Calculated properties

SrPd3Sb (P4mm) by DFT (r2SCAN) → magnetic moment 0.00 μB/atom
Li-Cu-Al-Sn compound Li₄Cu₂AlSn (P4̄m2) by DFT (r2SCAN) → magnetic moment 0.00 μB/atom
ZnBaBO₃ (R3̄m) by HSE06+D3 → magnetic moment 0.00 μB/atom
lithium scandium rhodium silicide Li₂ScRhSi₂ (Pmn2₁) by DFT-PBEsol → magnetic moment 0.00 μB/atom
potassium lutetium fluoride KLu₂F₇ (Cmmm) by DFT (r2SCAN) → magnetic moment 0.00 μB/atom
Ge₃SeS₂ (P3m1) by DFT (r2SCAN) → magnetic moment 0.00 μB/atom
titanium niobium sulfide TiNbS₆ (Pm) by rev-vdW-DF2 → magnetic moment 0.00 μB/atom
elpasolite cesium sodium lanthanum bromide (Fm3̄m) by DFT-PBEsol → magnetic moment 0.00 μB/atom
mercury tungsten fluoride Hg₃WF₆ (P3̄1m) by rev-vdW-DF2 → magnetic moment 0.03 μB/atom
AgBiS₂ (silver bismuth sulphide) (R3̄m) by r2SCAN+D4 → magnetic moment 0.00 μB/atom
Cs₂WO₄ (caesium tungstate) (I4̄2d) by DFT (r2SCAN) → magnetic moment 0.00 μB/atom
Pd-Ag-Au compound Pd₂AgAu (I4/mmm) by DFT (r2SCAN) → magnetic moment 0.00 μB/atom
PdTe2 (P-3m1) by vdW-DF-cx → magnetic moment 0.00 μB/atom
AlSBr (Pnma) by r2SCAN+rVV10 → magnetic moment 0.00 μB/atom
VSiN₃ (Cc) by DFT (r2SCAN) → magnetic moment 0.00 μB/atom
KSiP (P6₃mc) by DFT (r2SCAN) → magnetic moment 0.00 μB/atom